crystal	space group	functional	result
RbLuF$_{4}$	Cmcm	PBE0	net moment 0.00 μB per atom
molybdenum sulfide selenide (MoSeS)	P$\bar{6}$m2	a calculation of effective masses (r²SCAN on HSE06+D3's structure, without spin-orbit coupling)	hole mass in the heaviest direction 0.99 mₑ; holes' distance to the next band at their edge 1.08 eV; electrons' least distance to the next band, among the states near their edge 0.87 eV; holes' least distance to the next band, among the states near their edge 0.47 eV
Ca$_{2}$Pt$_{2}$Hg	Immm	DFT-r2SCAN	theoretical band gap 0.00 eV
Y$_{3}$RhSi$_{3}$	C2/m	r²SCAN+rVV10, from the Fermi surface	mean plasma frequency 2.22 eV